First-principles data

[r2SCAN meta-GGA] chromium niobium sulfide CrNb4S8 (space group P6_3/mmc, No. 194): ΔH_f = -1.31 eV atom⁻¹
[r2SCAN+rVV10] Nb0.75W0.25S2 (space group R3m), random alloy (remark: The cell didn't keep the structure that is given, since the atoms of one kind of site moved 0.49 Å together, its atoms lie 0.40 Å (rms) from their sites and it was strained by 18%, so its values are those of a distorted form): ΔH_f = -1.14 eV atom⁻¹
[r2SCAN+rVV10] lead gallium zirconium chloride PbGa2ZrCl8 (space group P2/m, No. 10): ΔH_f = -1.48 eV atom⁻¹
[r2SCAN meta-GGA] NiSi3P4 (space group I-42m): ΔH_f = -0.30 eV atom⁻¹
[r2SCAN meta-GGA] uranium diarsenide (space group P4/nmm, No. 129): ΔH_f = -0.89 eV atom⁻¹ [expt.: formation enthalpy = -251 kJ/mol (298 K)]
[r2SCAN+rVV10] calcium indium arsenide Ca3In2As4 (space group Pnnm, No. 58): ΔH_f = -1.04 eV atom⁻¹
[r2SCAN+rVV10] HfHTeCl (space group R3m, No. 160): ΔH_f = -1.21 eV atom⁻¹
[r2SCAN meta-GGA] BaNb2O6 (space group Pbam): ΔH_f = -3.12 eV atom⁻¹